Calculated properties

## monoclinic sodium lithium tantalum oxide Na2LiTaO4 (Cm)
r²SCAN results
remark: doubtful: the cell and its end members may not have kept one structure
mixing enthalpy with respect to C2/m Li3TaO4 and C2/m Na3TaO4: 24.85 meV/atom